1. GeSi2N4 (space group P21/m), (010) face, film thickness 5.9 Å: PBE0@PBE calculated smallest direct gap 3.719 eV
2. Bi2Sb4Se6Te3 (space group C2/m), 2D sheet, 2-layer: PBE+D3(BJ) cleavage energy 0.41 J/m2
3. Hg2Zn4S5Se (space group Cm), neutral Hg vacancy (next to 3 S and 1 Se), 36-atom cell: DFT-PBEsol mean outward shift of the defect site's first shell of neighbours -0.294 Å, largest shift of a host atom 0.329 Å
4. HfZrN (space group Pmn21), (100) surface, 6.6 Å film: DFT-PBE surface energy 2.24 J/m2
5. SrCaZn4P4 (space group C2/m), (010) surface, 8.0 Å film: HSE06@PBE calculated band gap 2.04 eV
6. CuZnO2 (space group P3m1), N substituting for O (site 2 of 6), 1 in 18: DFT (LDA) (remark: doubtful: it includes the strain energy of another functional's geometry) substitution energy 3.75 eV
7. MgIn3 (space group Pm-3m): DFT-PBE lattice constant a 4.661 Å; vs measured: a = 4.6 Å (L1_2 (AuCu3 type))
8. ordered Si0.5Sn0.5 (space group P3m1), cobalt atom occupying a silicon lattice site (next to 1 Si and 3 Sn), site fraction 1/12: DFT-PBEsol density of states within about 0.4 eV of the Fermi level 0.314 states/eV per atom
9. In3AlP3As (space group Cm): DFT-PBE lattice constant a 7.216 Å, lattice constant b 4.168 Å, lattice constant c 13.87 Å, density 4.359 g/cm³, mean distance to the nearest neighbour 2.533 Å, mean distance from In to its 4 nearest neighbours 2.579 Å
10. HfNi2Si2 (space group I4/mmm): DFT-PBEsol volume 13.2 Å³/atom
11. TaSnS3Se (space group Pm): optB88-vdW density of states within about 0.2 eV of the Fermi level 0.346 states/eV per atom
12. AlBN2 (space group P3m1), Zn substituting for Al, 1 in 9: PET-OMat-S (machine-learned potential) substitution energy 3.77 eV